Calculated properties

Q: What does py-sc-fermi, on r2SCAN's energies with HSE06's band edges give for NdZnSbO (No. 129) (remark: or more)?
A: The log10 of the dissolved acceptor concentration in cm⁻³ is 20.8.